1. amorphous Ga-Zn mixed oxide with a molar Ga-to-Zn ratio of 2:1, O atom (bonded to 2 Ga and 1 Zn; 3.68 Å from the defect) at interstitial H (charge -1; as H on metal; nearest metals Zn at 1.6 Å, Ga at 1.9 Å, Ga at 2.9 Å, Ga at 2.9 Å and Ga at 3.0 Å): LAK on r2SCAN geometries (remark: such values missed their lab check; a learned potential made the glass; usually not the lowest form at this charge) ¹⁷O C_Q 4.58 MHz
2. BCl3 adsorbed on α-cristobalite SiO2(101) with 4.9 Cl per nm², coverage 0.61 per nm², intact: HSE06-D3//r2SCAN+rVV10 (remark: not checked against measurements) adsorption energy E$_{ads}$ (negative = exothermic) -0.36 eV
3. short-circuited RuO$_{2}$(100)/Hf$_{0.5}$Zr$_{0.5}$O$_{2}$(001)/RuO$_{2}$(100) capacitor with a polar Pca2_1 film and O-terminated electrodes, 8 cation planes thick, ordered alloy, rutile RuO2 strained to fit the film, abrupt single-domain model, polarization counted from cubic fluorite, with 1 O removed for each outermost cation at its top interface, at the top electrode: spin-polarized r2SCAN+rVV10 on geometries relaxed without spin (remark: the same calculation in r2SCAN+rVV10 missed its lab check; an electrode reconstructed; sensitive to spin; includes any change in the interface's bonding) n-type SBH difference between polarization states (away from minus toward the electrode) -0.15 eV
4. amorphous In2O3, O atom (bonded to 3 In; 2.77 Å from the defect) at interstitial H (charge -1; as H on metal; nearest metals In at 1.9 Å, In at 2.1 Å, In at 2.9 Å, In at 3.3 Å and In at 3.4 Å): LAK on r2SCAN geometries (remark: such values missed their lab check; a learned potential made the glass; usually not the lowest form at this charge) ¹⁷O C_Q 4.49 MHz
5. cubic indium monophosphide (F$\bar{4}$3m), phosphorus vacancy adjacent to a magnesium atom occupying an indium lattice site, charge 0, atom: In with 3 P at 2.60 to 2.66 Å and 1 In at 3.23 Å, 2.1 Å from the defect: DFT (r2SCAN) (remark: the vacancy's electrons may be shared out unevenly) In Bader charge q (ground state) 0.53 e, Bader charge difference Δq of In (defective minus pristine crystal) -0.29 e
6. amorphous In-Ga mixed oxide with a molar In-to-Ga ratio of 1:5, Ga atom (bonded to 5 O; 3.94 Å from the defect) at an O vacancy holding two H (charge 0; as two H on metals; the missing O was bonded to 3 Ga; nearest metals Ga at 1.9 Å, Ga at 2.0 Å, Ga at 2.1 Å, Ga at 3.7 Å and Ga at 3.9 Å): DFT (r2SCAN) (remark: not checked against measurements; a learned potential made the glass; with the core hole its sign may differ) initial-state ΔBE(Ga 1s) vs. the Ga mean in the defect-free film 0.06 eV, ΔE$_{B}$(Ga 1s, initial state) with respect to the same site in the defect-free cell 0.08 eV
7. interstitial Ru in amorphous TeO$_{2}$, averaged over cells with only the lowest-energy site of each counted: PBEsol on r2SCAN geometries (remark: not checked against measurements; a learned potential made the glass) charge-state transition level (3+/4+) referenced to the VBM 0.92 eV, charge-state transition level (+/3+) referenced to the VBM 1.10 eV, charge-state transition level (0/+) referenced to the VBM 1.68 eV, charge-state transition level (−/0) referenced to the VBM 1.89 eV
8. interstitial O in amorphous Ga-Zn oxide (Ga:Zn = 1:5), at a site where it rests at charge 0 as a peroxide ion, with O bonded to Ga at 1.93 Å, Zn at 2.03 Å, Zn at 2.18 Å, and O bonded to Zn at 2.07 Å, Ga at 2.25 Å, Fermi level at the conduction band minimum, against ½O2: DFT (r2SCAN) (remark: a learned potential made the glass; not checked against measurements, and a related check on crystals missed; a single hole may be bound too weakly; one site in one model; includes a lasting rearrangement of the glass) formation energy in charge state -1 -0.36 eV
9. hydroxyl-covered m-HfO$_{2}$($\bar{1}$11) with terminal OH at 2.3/nm², bridging OH at 2.3/nm² and H$_{2}$O at 2.3/nm², surface Hf atom (bonded to 8 O; 2.2 Å below the adsorbate-free surface's top heavy atom) beside reacted XeF2 (split into Xe (with no bond to the surface) and 2 × F (on Hf)), surface concentration Γ = 0.76 nm⁻²: r2SCAN on r2SCAN+rVV10 geometries (remark: other products may be lower) ground-state QTAIM charge of Hf 2.67 e, Bader charge on Hf in the core-hole state, including the charge of the hole 2.82 e
10. amorphous InGaZnO_x (In/Ga/Zn molar ratio 3/2/1), O atom (bonded to 2 In and 1 Ga; 2.81 Å from the defect) at interstitial H (charge -1; as a hydroxyl; nearest metals Ga at 2.5 Å, In at 2.7 Å, In at 2.9 Å, In at 2.9 Å and In at 3.0 Å): LAK on r2SCAN geometries (remark: such values missed their lab check; a learned potential made the glass; it may ionize in a larger cell; metals trap two of the electrons, and in HSE06 such forms are almost never as stable as charge +1; includes a lasting rearrangement of the glass) ¹⁷O C_Q 5.05 MHz
11. Al (Fm-3m), Br migration by the interstitial mechanism: RPBE on rescaled r2SCAN geometries (remark: not checked against measurements; the small cell strains the interstitial, raising its energy; the small cell strains the saddle, raising its energy; the barrier differs much at the rougher settings that chose the path) migration barrier for 3D diffusion without ZPE correction 0.29 eV, 3D diffusion barrier with r2SCAN zero-point correction 0.28 eV
12. Mg diffusion along the coincidence interface of Cu(111) with Si-terminated 3C-SiC(111), matched at 13:9 surface cells, rotated by 13.9°, SiC strained by -1.4% and -1.4%: RPBE (remark: the same calculation in r2SCAN missed its lab check; an idealized interface) diffusion barrier of the Mg_CuV_Cu pair along [$\bar{1}$01] 0.71 eV, diffusion barrier of the Mg_CuV_Cu pair along [1$\bar{2}$1] 0.71 eV
13. elemental rhodium (Fm$\bar{3}$m), Ru impurity on the (111) surface, unreconstructed stepped (332) surface, 12.3 Å wide terraces, close-packed B steps with triangular microfacets, one first-layer Rh at the step bottom replaced by Ru every 8.0 Å along the step: DFT (PBEsol) Δz above the unrelaxed step-edge atoms -2.16 angstrom, Δx from the unrelaxed step edge (+x towards the lower terrace) 0.79 angstrom, d$_{min}$(Ru-Rh) 2.59 angstrom
14. 2H-WSe2 (P63/mmc) with Sb on 6.25% of the Se sites (2.0×10²¹ cm⁻³), bulk layered crystal, periodic array of neutral dopants, at the undoped r2SCAN+rVV10 lattice, no spin-orbit coupling: r2SCAN on r2SCAN+rVV10 geometries (remark: not checked against measurements) free holes per dopant 1
15. reaction SiH3CH3* → CH3* + SiH3* on Si-terminated PtSi(011) (axes b < a < c) precovered with 5.1 F per nm², in-plane cell area 1.58 nm²: optB88-vdW//rev-vdW-DF2 (remark: the same calculation in rev-vdW-DF2 missed its lab check on clean surfaces' barriers; it may split as it lands) activation barrier relative to the adsorbed reactant 2.13 eV
16. bixbyite yttrium sesquioxide, bismuth atom occupying an yttrium lattice site, charge -3, spin 1/2, on the Y site with 6 O at a mean 2.28 Å, about C1 symmetry, nucleus: Y with 6 O at 2.13 to 2.48 Å, 3.28 Å from the atom with the most spin: hybrid DFT (HSE06) (remark: this charge is never the stable one) spin-up minus spin-down electron count in the atom's Voronoi cell 0.083 electrons, atomic s spin population ρ$_{s}$ (PAW sphere) 0.003 electrons, site-projected net spin of p character (PAW sphere) 0.015 electrons, integrated d spin density inside the atomic PAW sphere 0.042 electrons, f-electron spin density integrated over the atomic PAW sphere 0.004 electrons